First-principles data

HSE06 run on AsO6SrTa [P312] finished: formation energy per atom = -2.45 eV/atom
PBEsol run on disodium cyanamide (Na2CN2) [C2/m] finished: mean atomic volume = 12.9 Å³/atom
PBEsol run on F6GaTl [R-3] finished: bulk elastic modulus = 28 GPa
MACE-MPA-0 (machine-learned potential) run on Mg2S3TeZn2 [Cm] finished: bulk elastic modulus = 53 GPa
SG4 run on Cd2HgMg3Se6 [P3m1] finished: elastic-constant Debye temperature T_D = 185.1 K
WC run on In4NiPd [P4/mmm], keeping the PdAuIn4 lattice finished: N(E) within ~0.2 eV of E_F = 0.481 states/eV per atom
PET-OMat-S (machine-learned potential) run on HfNb2Ta6 [P-3m1] finished: mean atomic volume = 18.7 Å³/atom
PET-OMAD-S (machine-learned potential) run on CrTa3Zr2 [R-3m], -1.2% uniaxial strain parallel to [1-100] finished: mean atomic volume = 18.3 Å³/atom
PBEsol run on Ag2Ba2SSe4Sn [Cm] finished: mean atomic volume = 25.5 Å³/atom
r2SCAN run on MoS8Sn2Zr [C2/m], +1.2% uniaxial strain parallel to [100] finished: mean atomic volume = 23.4 Å³/atom
OFR2 run on wurtzite indium phosphide [P63mc], +2.25% shear deformation between [0001] and [1-100] finished: strain energy E_s = 1.031 meV atom⁻¹, τ = 0.591 GPa
r2SCAN+rVV10 run on TaV4Mo [Cmmm] finished: mean atomic volume = 14.4 Å³/atom